TiB2 in P6/mmm, Bi diffusing by the vacancy mechanism, on Ti's site, paired with a vacancy of Ti; r²SCAN (remark: not checked against measurements; may not be converged with the cell's size); solute-vacancy binding energy (positive if they attract) 0.84 eV
Ti3SiC2 in P63/mmc, Be diffusing by the vacancy mechanism, on Si's site, paired with a vacancy of Si; PBEsol on r²SCAN geometries (remark: not checked against measurements); solute-vacancy binding energy (positive if they attract) 0.00 eV
W2C in P-31m, Mn diffusing by the vacancy mechanism, on W's site, paired with a vacancy of W; optB86b-vdW on r²SCAN geometries (remark: not checked against measurements); solute-vacancy binding energy (positive if they attract) 0.14 eV
IrAl in Pm-3m, Ge diffusing by the vacancy mechanism, on Ir's site, paired with a vacancy of Ir; PBEsol on r²SCAN geometries (remark: not checked against measurements); solute-vacancy binding energy (positive if they attract) 0.04 eV
IrO2 in P42/mnm, Cr diffusing by the vacancy mechanism, on Ir's site, paired with a vacancy of Ir; r²SCAN (remark: not checked against measurements); solute-vacancy binding energy (positive if they attract) 0.01 eV
Ni2Al3 in P-3m1, Sn diffusing by the vacancy mechanism, starting from Sn on Ni's site and a vacancy of Ni, whose lowest pair has Sn moved to Al's site; optB86b-vdW on r²SCAN geometries (remark: not checked against measurements; the host rearranges differently round the pair and the lone vacancy); solute-vacancy binding energy (positive if they attract) 1.20 eV
NiAl in Pm-3m, Ca diffusing by the vacancy mechanism, starting from Ca on Ni's site and a vacancy of Ni, whose lowest pair has Ca moved to Al's site; r²SCAN (remark: not checked against measurements; may not be converged with the cell's size; the host rearranges differently round the pair and the lone vacancy); solute-vacancy binding energy (positive if they attract) 0.24 eV
RuTi in Pm-3m, In diffusing by the vacancy mechanism, on Ti's site, paired with a vacancy of Ti; r²SCAN (remark: not checked against measurements); solute-vacancy binding energy (positive if they attract) -0.09 eV
TaSi2 in P6222, Ir diffusing by the vacancy mechanism, on Ta's site, paired with a vacancy of Ta; PBEsol on r²SCAN geometries (remark: not checked against measurements); solute-vacancy binding energy (positive if they attract) 0.37 eV
Ta2N in P-31m, Ca diffusing by the vacancy mechanism, on Ta's site, paired with a vacancy of Ta; RPBE on r²SCAN geometries (remark: not checked against measurements); solute-vacancy binding energy (positive if they attract) 0.24 eV
Pd2Si in P-62m, Cr migration by the vacancy mechanism, on Pd's site, paired with a vacancy of Pd; RPBE on r²SCAN geometries (remark: not checked against measurements); solute-vacancy binding energy (positive if they attract) 0.01 eV
RhAl in Pm-3m, Ru migration by the vacancy mechanism, on Rh's site, paired with a vacancy of Rh; RPBE on r²SCAN geometries (remark: not checked against measurements); solute-vacancy binding energy (positive if they attract) -0.06 eV
MoSi2 in I4/mmm, Bi diffusing by the vacancy mechanism, on Si's site, paired with a vacancy of Si; r²SCAN (remark: not checked against measurements; may not be converged with the cell's size); solute-vacancy binding energy (positive if they attract) 1.27 eV
RuAl in Pm-3m, Sc diffusing by the vacancy mechanism, starting from Sc on Ru's site and a vacancy of Ru, whose lowest pair has Sc moved to Al's site; PBEsol on r²SCAN geometries (remark: not checked against measurements; the host rearranges differently round the pair and the lone vacancy); solute-vacancy binding energy (positive if they attract) 0.15 eV
Ru2Al3 in I4/mmm, Na diffusing by the vacancy mechanism, on Ru's site, paired with a vacancy of Ru; optB86b-vdW on r²SCAN geometries (remark: not checked against measurements); solute-vacancy binding energy (positive if they attract) 0.75 eV
Mo3Si in Pm-3n, Y diffusing by the vacancy mechanism, on Mo's site, paired with a vacancy of Mo; optB86b-vdW on r²SCAN geometries (remark: not checked against measurements); solute-vacancy binding energy (positive if they attract) 1.67 eV
Au in Fm-3m, Si diffusing by the vacancy mechanism, on Au's site, paired with a vacancy of Au; RPBE on r²SCAN geometries (remark: not checked against measurements; the host rearranges differently round the pair and the lone vacancy); solute-vacancy binding energy (positive if they attract) 0.17 eV
HfC in Fm-3m, Ir diffusing by the vacancy mechanism, on C's site, paired with a vacancy of C; optB86b-vdW on r²SCAN geometries (remark: not checked against measurements); solute-vacancy binding energy (positive if they attract) 0.38 eV
TiAl3 in I4/mmm, Cr diffusing by the vacancy mechanism, starting from Cr on Al's site and a vacancy of Al, whose lowest pair has Cr moved to Ti's site; PBEsol on r²SCAN geometries (remark: not checked against measurements; the host rearranges differently round the pair and the lone vacancy); solute-vacancy binding energy (positive if they attract) 0.46 eV
Ta2AlC in P63/mmc, Zr diffusing by the vacancy mechanism, starting from Zr on Al's site and a vacancy of Al, whose lowest pair has Zr moved to Ta's site; PBEsol on r²SCAN geometries (remark: not checked against measurements; the host rearranges differently round the pair and the lone vacancy); solute-vacancy binding energy (positive if they attract) 0.14 eV
Os in P63/mmc, La migration by the vacancy mechanism, on Os's site, paired with a vacancy of Os; optB86b-vdW on r²SCAN geometries (remark: not checked against measurements; may not be converged with the cell's size); solute-vacancy binding energy (positive if they attract) 2.46 eV
TaB2 in P6/mmm, Ru migration by the vacancy mechanism, on Ta's site, paired with a vacancy of Ta; optB86b-vdW on r²SCAN geometries (remark: not checked against measurements); solute-vacancy binding energy (positive if they attract) -0.03 eV
TiN in Fm-3m, Os diffusing by the vacancy mechanism, on Ti's site, paired with a vacancy of Ti; r²SCAN (remark: not checked against measurements); solute-vacancy binding energy (positive if they attract) 0.33 eV
Ni2Si in Pnma, Cd diffusing by the vacancy mechanism, on Ni's site, paired with a vacancy of Ni, axes b < a < c; PBEsol on r²SCAN geometries (remark: not checked against measurements); solute-vacancy binding energy (positive if they attract) 0.36 eV
Mo3Al in Pm-3n, Zr diffusing by the vacancy mechanism, on Mo's site, paired with a vacancy of Mo; RPBE on r²SCAN geometries (remark: not checked against measurements); solute-vacancy binding energy (positive if they attract) 0.66 eV
ZrC in Fm-3m, Fe migration by the vacancy mechanism, on C's site, paired with a vacancy of C; optB86b-vdW on r²SCAN geometries (remark: not checked against measurements); solute-vacancy binding energy (positive if they attract) 0.29 eV
MoP in P-6m2, Sc diffusing by the vacancy mechanism, on Mo's site, paired with a vacancy of Mo; optB86b-vdW on r²SCAN geometries (remark: not checked against measurements; a structure wasn't relaxed in its final electronic state); solute-vacancy binding energy (positive if they attract) 0.08 eV